Within HSE06 on r2SCAN geometries, a Ga atom (with a share of the trapped electrons; neighbours O at 1.84, 1.90 and 1.96 Å; nearest metal Ga at 2.39 Å; 1.56 Å from the defect) at an O vacancy (charge 0; the missing O was bonded to 3 Ga; nearest metals Ga at 1.5 Å, Ga at 1.6 Å, Ga at 2.8 Å, Ga at 3.1 Å and Ga at 3.7 Å) in amorphous Ga-Zn-O with Ga:Zn = 5:1 (remark: such values missed their lab check; a learned potential made the glass) is found to have a quadrupole coupling C_Q of ⁷¹Ga of -28.1 MHz and a field-gradient asymmetry η of 0.64. Within HSE06 on r2SCAN geometries, a Ga atom (neighbours O at 1.86, 1.95, 1.97 and 2.09 Å; H at 1.65 Å; nearest metal Ga at 2.95 Å; 1.65 Å from the defect) at an O vacancy holding one H (charge +1; as H on metal; the missing O was bonded to 3 Ga; nearest metals Ga at 1.9 Å, Ga at 2.1 Å, Ga at 2.1 Å, Ga at 3.0 Å and Ga at 3.2 Å) in amorphous Ga2O3 (remark: such values missed their lab check; a learned potential made the glass) is found to have a quadrupole coupling C_Q of ⁷¹Ga of -15.7 MHz and a field-gradient asymmetry η of 0.31. Within LAK on r2SCAN geometries, a Ga atom (with a share of the trapped electrons; neighbours O at 1.89, 1.91 and 1.92 Å; nearest metal Ga at 2.44 Å; 4.76 Å from the defect) at interstitial H (charge -1; as a hydroxyl; nearest metals Ga at 2.2 Å, In at 2.6 Å, Ga at 2.8 Å, Ga at 2.8 Å and Ga at 3.1 Å) in amorphous In-Ga-O with In:Ga = 1:5 (remark: such values missed their lab check; a learned potential made the glass; metals trap two of the electrons, and in HSE06 such forms are almost never as stable as charge +1; includes a lasting rearrangement of the glass) is found to have a quadrupole coupling C_Q of ⁷¹Ga of -30.6 MHz and a field-gradient asymmetry η of 0.16. Within LAK on r2SCAN geometries, a Ga atom (bonded to 5 O; to 4 O without the defect; 3.39 Å from the defect) at an O vacancy (charge +2; the missing O was bonded to 2 Ga and 1 Zn; nearest metals Zn at 2.2 Å, Ga at 2.9 Å, Ga at 3.4 Å, Ga at 3.4 Å and Zn at 3.4 Å) in amorphous Ga-Zn oxide (Ga:Zn = 2:1) (remark: such values missed their lab check; a learned potential made the glass; includes a lasting rearrangement of the glass) is found to have a quadrupole coupling C_Q of ⁷¹Ga of 28.0 MHz. A Ga atom (with a share of the trapped electrons; neighbours O at 1.84, 1.84 and 1.99 Å; nearest metal In at 2.54 Å; 4.52 Å from the defect) at interstitial H (charge -1; as a hydroxyl; nearest metals Ga at 2.5 Å, In at 2.7 Å, Ga at 3.1 Å, In at 3.2 Å and Ga at 3.2 Å) in amorphous In-Ga oxide (In:Ga = 1:2) was studied in HSE06 on r2SCAN geometries (remark: such values missed their lab check; a learned potential made the glass; the structure isn't a minimum in HSE06; metals trap two of the electrons, and in HSE06 such forms are almost never as stable as charge +1; includes a lasting rearrangement of the glass), where its quadrupole coupling C_Q of ⁷¹Ga equals 30.7 MHz and its field-gradient asymmetry η equals 0.80.